## reaction Ru(cymene)(chd)(g) + 32 N2O(g) → Ru(s) + 16 CO2(g) + 11 H2(g) + 32 N2(g), chd: 1,3-cyclohexadiene, cymene: p-cymene
RPBE//rev-vdW-DF2 results
remark: this method missed its lab check, putting depositions too far uphill
electronic reaction energy: -74.21 eV
reaction free energy with each gas at 1 bar (200 °C): -95.07 eV
reaction free energy with each gas at 1 bar (300 °C): -98.70 eV
reaction free energy with each gas at 1 bar (400 °C): -102.42 eV

## Al(C2H5)3 adsorbed on Al-terminated θ-CuAl2(001) precovered with 4.1 C2H5 per nm², 1.46 nm² cell
RPBE//rev-vdW-DF2 results
remark: the same calculation in rev-vdW-DF2 missed its lab check on clean surfaces; the surface itself rearranges; it binds differently on the clean surface
change in adsorption energy from the clean surface (positive if weaker): 0.61 eV

## gaseous CoCp(CO)(N2), name: carbonyl(cyclopentadienyl)(dinitrogen)cobalt
PBE0-D3(BJ)//ωB97X-D3(BJ) results
remark: not checked against measurements; the double hybrid and the other functionals disagree; a ground state's spin is unsure; the ion is at best metastable
adiabatic electron affinity: 0.80 eV

## the gas-phase reaction In(NMe2)(OH)2 → In(OH)2 + NMe2
a collision-limit estimate on ωB97M-V//PBE0-D3(BJ) results
remark: not checked against measurements
log10 of an upper bound on the high-pressure rate constant in s⁻¹ (200 °C): -5.6
log10 of an upper bound on the high-pressure rate constant in s⁻¹ (300 °C): -1.3
log10 of an upper bound on the high-pressure rate constant in s⁻¹ (400 °C): 1.8

## oxygen interstitial (O_i) in amorphous In-Zn oxide with In:Zn = 1:3, at a site where it rests at charge 0 as a peroxide ion, with O bonded to Zn at 1.94 Å, In at 2.17 Å, and O bonded to Zn at 1.98 Å, In at 2.24 Å, In at 2.63 Å, Fermi level at the conduction band minimum, against ½O2
HSE06 results
remark: a learned potential made the glass; not checked against measurements, and a related check on crystals missed; a single hole may be bound too weakly; one site in one model
formation energy (charge -1): 0.76 eV

## F-terminated bixbyite Y2O3(111) (3.1 F nm⁻²), reaction Y(CH3)3* → Y vacancy + Y(CH3)3(g) at a top Y atom (originally bonded to 3 O and 3 F), 1.94 nm^2 surface supercell
HSE06-D3(BJ)//r2SCAN+rVV10 results
remark: not checked against measurements; a state may be metastable
desorption energy of the etch product: 7.78 eV

## a-HfO2 (6.7 OH/nm²), reaction O-H* + MoO2Cl2 → O-MoO2Cl* + HCl at a full inhibitor layer of butylphosphonic acid (bound by BuPO3H2 + OH* → PC4H10O3* + H2O; 3.3 per nm²), less one molecule per cell,, at a gas pressure of 10 Pa, in a 1.19 nm² simulation cell
transition-state theory on optB88-vdW//r2SCAN+rVV10 results
remark: not checked against measurements; one patch of a glass that a learned potential made; with estimated vibrations
Arrhenius activation energy of the reaction from the adsorbed state (400 °C): 0.80 eV
log10 of the rate constant of the reaction from the adsorbed state in s⁻¹ (400 °C): 7.2
log10 of the reverse rate constant in s⁻¹ (400 °C): 10.7
log10 of the reaction probability per collision (400 °C): -3.4

## pristine molybdenum (110) substrate, surface Mo atom (bonded to 10 Mo, and to C of the adsorbate; level with the adsorbate-free surface's top heavy atom; one of 2 alike) beside intact adsorbed benzene, adsorbed at a surface density of 0.89 × 10¹⁴ per cm²
r2SCAN on r2SCAN+rVV10 geometries results
Bader charge of Mo (ground state): 0.10 e
Bader charge of Mo (with the core hole, counting its charge): -0.34 e
range of the initial-state Mo 3d5/2 shifts over the like atoms (highest less lowest): 0.18 eV